## TaS2Cl2 in C2/m, gap: HSE06, wavelength: 589, thickness: 500
r2SCAN+rVV10 with independent particles and HSE06's gap, at 589 nm results
refractive index n at 589 nm (below the direct band gap): 2.50
refractive-index anisotropy Δn at 589 nm (when below the direct energy gap): 0.258

## Ca3Al2Si3O12 garnet, gap: HSE06, wavelength: 589, thickness: 500
r2SCAN+rVV10 with independent particles and HSE06's gap, at 589 nm results
refractive index n at 589 nm (below the direct band gap): 1.72
refractive-index anisotropy Δn at 589 nm (when below the direct energy gap): 0.000

## BaZnBr4 in I41/a, gap: HSE06, wavelength: 589, thickness: 500
r2SCAN with independent particles and HSE06's gap, at 589 nm results
refractive index n at 589 nm (below the direct band gap): 1.88
refractive-index anisotropy Δn at 589 nm (when below the direct energy gap): 0.013

## CrVO4-type InPO4, gap: HSE06, wavelength: 589, thickness: 500
r2SCAN with independent particles and HSE06's gap, at 589 nm results
refractive index n at 589 nm (below the direct band gap): 1.72
refractive-index anisotropy Δn at 589 nm (when below the direct energy gap): 0.048